DFT results

Mg$_{3}$Nb$_{2}$ (R$\bar{3}$m, no. 166) / DFT-LDA / average volume per atom: 18.8 Å³ per atom
SrNiAgZn$_{2}$ (Cmcm, no. 63) / HSE06 hybrid DFT / average volume per atom: 20.4 Å³ per atom
Mg$_{4}$SiGeO$_{8}$ (F$\bar{4}$3m, no. 216) / SCAN (remark: doubtful: the pseudopotential, basis or grid may have caused an error) / average volume per atom: 9.6 Å³ per atom
Ba2IrZnO6 (Fm-3m, No. 225), at p = 6 GPa / MS-B86bl (remark: not the ground state) / average volume per atom: 13.1 Å³ per atom
ZnHg2S3 (Cc) / PBE0 / average volume per atom: 23.7 Å³ per atom
MgGaAlSeS2Te (P1), +0.8% biaxial strain in the (001) plane / PET-OMat-S+D3(BJ) (machine-learned potential) / average volume per atom: 24.8 Å³ per atom
KGeO$_{6}$I (P312, no. 149) / LAK / average volume per atom: 14.6 Å³ per atom
GaO (gallium(II) oxide) (Immm, no. 71), (001) in-plane biaxial strain of +3% / DFT (PBEsol) / average volume per atom: 14.0 Å³ per atom
LiBSe$_{2}$ (I$\bar{4}$2d, no. 122), P = 4.5 GPa / SevenNet-0+D3(BJ) (machine-learned potential) (remark: doubtful: it relaxed to a cell whose proportions differ from the given one's by over 8%) / average volume per atom: 15.9 Å³ per atom
ZnInGe (P4/nmm, no. 129) / DFT (PBEsol) / average volume per atom: 19.9 Å³ per atom
CaCdCu4O6 (Pmm2), +1.5% biaxial strain in the (100) plane / DFT (PBEsol) / average volume per atom: 12.2 Å³ per atom
RbSr$_{2}$TaO$_{5}$ (Immm, no. 71) / DFT (PBEsol) / average volume per atom: 15.9 Å³ per atom